DFT results

The reaction SiH4(g) + Cl* → SiH3* + HCl(g) (exchange with a surface group; the two bonds swap partners) at a surface Si atom on Cl-terminated Si(001)-(2×1) (2.36 nm² slab cell) was studied in rev-vdW-DF2//r²SCAN+rVV10 (remark: not checked against measurements; includes a rearrangement after desorption; other bonds change too), where its desorption energy of the gas-phase product equals -0.14 eV.
Within r²SCAN+rVV10, the etch step (*O)3Si(NH2) + HF(g) + NH3(g) → (*O)2SiF(NH2) + *OH + NH3(g) (HF breaking the Si-O back bond, with NH3 as the proton's relay) on α-cristobalite SiO2(101) with 4.9 NH2 per nm² (periodic slab with a lateral area of 1.63 nm²) (remark: not checked against measurements; a better way to the gas may need less; the surface is metastable, as it has a lower form) is found to have a desorption energy E$_{des}$ of the volatile product of 0.46 eV.